Calculated properties

When trigonal CNNb2 [P-3m1, No. 164] (+0.75% biaxial strain in the (10-10) plane) is calculated with PET-OMat-S (machine-learned potential), the cell volume per atom is 11.2 A^3/atom.
Experimentally, unstrained Bi2O3 (α, monoclinic, P21/c) has a band gap of 2.85 eV. When Bi2O3 [P31c] (-1.2% biaxial strain in the (0001) plane) is calculated with DFT-HSE06, the computed energy band gap is 2.43 eV.